Simulation summary

ωB97X run on tetragonal Hf2SiGeO8 in I-4m2, #119 finished: theoretical direct band gap = 12.22 eV, median energy of optical transitions = 17.66 eV
HSE06+D3(BJ) run on Ta2WNbSe8 in P-6m2 finished: theoretical band gap = 0.0 eV
HSE06 run on HfZr4Se5Te5 in P3m1, -1.5% uniaxial strain along [1-100] finished: theoretical band gap = 0.0 eV
PBEsol run on HgGeTe in C2/m, at 1 GPa finished: mean atomic volume = 28 Å3/atom